Computed values

| Compound | Space group | Case | Functional | Remark | Lowest zone-center optical phonon frequency (negative if imaginary) [cm⁻¹] |
|---|---|---|---|---|---|
| orthorhombic ruthenium diboride | Pmmn, orthorhombic | -2.4% [100] uniaxial strain | DFT (PBEsol) | - | 143.6 |
| WMo | Cmmm | -2% biaxial strain in the (100) plane | DFT (PBEsol) | - | 147.5 |
| Ge1 Sb2 Se2 Te2 | - | freestanding sheet, uniaxially strained by +0.75% along a shortest lattice vector | rVV10 | - | 28.10 |
| rhombohedral As1 I1 Mg2 | R3m, rhombohedral | - | DFT-LDA | doubtful | 43.65 |
| rhombohedral Hg1 Sb2 Si1 | R3m, rhombohedral | - | PET-OMAD-S (machine-learned potential) | - | 31.76 |
| rhombohedral antimony telluride | R-3m, rhombohedral | ε = +4.5% along [11-20], all other strain components zero | PBE+D3(BJ) | - | 45.79 |
| hexagonal Hg1 Pb1 Se1 Te1 | P6<sub>3</sub>mc, hexagonal | - | PET-OMAD-S+D3(BJ) (machine-learned potential) | - | 10.37 |
| orthorhombic tin monoxide | Pmn2<sub>1</sub>, orthorhombic | - | PBE+D3(BJ) | - | 95.77 |